Computed values

We ran LAK ΔSCF on r2SCAN geometries on an Al atom (bonded to 4 O at 1.74 to 1.84 Å; 2.0 Å from the defect's centre; 4.0 Å into the amorphous Al2O3 from the electrode's outer plane) at an O vacancy (2.0 Å into the amorphous Al2O3 from the electrode's outer plane) in a stack of amorphous Al2O3 sandwiched between TaN(001) electrodes with 4.8 additional O atoms/nm² (remark: atoms' shifts narrowly missed their lab check; one small model of the interface; the stack has a lower, rebuilt form; includes a wider rearrangement of the stack; the oxide's binding energies are probably too high) and found that its core-level Al 2p binding energy (from the Fermi level, calibrated to one measured line) is 75.57 eV.